Calculated properties

At the r2SCAN level, P_{S} in monoclinic Ag2In2STe3 [C2, #5] (on 1 of 4 sublattice sites) shows a lattice parameter a of 13.96 angstrom, a lattice parameter b of 6.349 angstrom, a c-axis length of 6.295 angstrom, a mean dopant-site bond length (CN = 4) of 2.469 angstrom and a ΔV_atom/V_atom of -0.301 %.